compound & system & functional & remark & result \\
\hline
pristine (100) surface of TiN & reaction [C11H19O2]* + Mo(CO)6 → [C11H19O2]Mo(CO)5* + CO at a full inhibitor layer of 2,2,6,6-tetramethyl-3,5-heptanedione (enol) (bound by Hthd → C11H19O2* + ½ H2; 1.7 per nm²), less one molecule per cell,, 1.78 nm² supercell, gas pressure 10 Pa & transition-state theory on rev-vdW-DF2//r2SCAN+rVV10 & not checked against measurements; a lower path may exist; from a constrained structure, not a true saddle; its electronic state is in doubt; the final products' energy is unknown; with estimated vibrations & lg(r_net / s⁻¹) per site, competing pathways excluded, T = 150 °C -34.9; lg(r_net / s⁻¹) per site, competing pathways excluded, T = 250 °C -28.6; lg(r_net / s⁻¹) per site, competing pathways excluded, T = 350 °C -24.3 \\
pristine W(110) & reaction [C4H9S]* + Mo(PhEt)2 → [C4H9S]Mo(PhEt)* + PhEt (Mo(PhEt)2 = bis(ethylbenzene)molybdenum) at a full inhibitor layer of butanethiol (bound by BuSH → C4H9S* + ½ H2; 6.1 per nm²), 1.48 nm² supercell, gas pressure 10 Pa & transition-state theory on r2SCAN+rVV10 & not checked against measurements; from a constrained structure, not a true saddle; its electronic state is in doubt; with estimated vibrations & log10(A / s⁻¹) for the reaction from the adsorbed state at 250 °C 11.6; log10 of the rate constant from the adsorbed state in s⁻¹ at 250 °C -79.4 \\
amorphous SiO₂ with 4.1 OH/nm² & reaction O-H* + MoCl5 → O-MoCl4* + HCl at a full inhibitor layer of (dimethylamino)dimethyl(octyl)silane (bound by SiMe2(nOct)(NMe2) + H* → SiC10H23* + C2H7N; 2.8 per nm²), less one molecule per cell,, 1.45 nm² supercell, gas pressure 10 Pa & transition-state theory on r2SCAN+rVV10 & not checked against measurements; one patch of a glass that a learned potential made; the reference layer relaxed to a lower form; the slab has a lower form; with estimated vibrations & Arrhenius activation energy of the surface reaction starting from the adsorbed state at 400 °C 0.46 eV; log10(A / s⁻¹) for the reaction from the adsorbed state at 400 °C 10.6; log10 of the rate constant from the adsorbed state in s⁻¹ at 400 °C 7.2; lg(k_rev/s⁻¹), T = 400 °C 9.9; log10 γ (γ = reaction probability per collision) at 400 °C -5.5 \\
Ru(0001), with a full layer of H in fcc hollows & reaction Hf(MeCp)2Me(OMe) → Hf(MeCp)2(OMe)* + Me* (Hf(MeCp)2Me(OMe) = methoxo(methyl)bis(methylcyclopentadienyl)hafnium), 1.01 nm² cell & rev-vdW-DF2//r2SCAN+rVV10 & not checked against measurements & energy of the adsorbed products relative to the separated reactants -0.14 eV \\
amorphous HfO2 with 6.7 OH per nm² & reaction O-[C2H6ClSi]* + Hf(NMe2)4 → O-Hf(NMe2)3* + [C2H6ClSi]NMe2 (Hf(NMe2)4 = tetrakis(dimethylamido)hafnium) at a full inhibitor layer of dichlorodimethylsilane (bound by SiMe2Cl2 + H* → SiC2H6Cl* + HCl; 3.3 per nm²), less one molecule per cell,, 1.19 nm² cell, gas at 10 Pa & transition-state theory on ωB97M-V//r2SCAN+rVV10 & not checked against measurements; an unconfirmed saddle; one patch of a glass that a learned potential made; with estimated vibrations & log10 of the rate constant from the adsorbed state in s⁻¹ at 250 °C -6.7 \\
pristine Cu(100) & reaction Ru(EtCp)2 → C14H17Ru* + H* (by C-H scission; Ru(EtCp)2 = bis(ethylcyclopentadienyl)ruthenium) at a full inhibitor layer of aniline (bound by aniline → C6H6N* + ½ H2; 3.9 per nm²), less one molecule per cell,, A = 1.01 nm² per cell & optB88-vdW//r2SCAN+rVV10 & not checked against measurements; the inhibitors move aside, over an unknown barrier & transition-state level, with the zero of energy at the separated reactants 0.35 eV; inhibitor-induced shift in transition-state energy (inhibited minus uninhibited surface, each at its best site) 0.22 eV; energy of the adsorbed products relative to the separated reactants -0.32 eV \\
β-Si3N4(0001) with 6.0 Cl and 6.0 NH per nm² & bis(cyclopentadienyl)ruthenium adsorbed, 1.50 nm² cell, gas at 10 Pa & transition-state theory on rev-vdW-DF2//r2SCAN+rVV10 & not checked against measurements & base-10 logarithm of the equilibrium fractional coverage of the intact adsorbate at 250 °C, without reactions -9.3 \\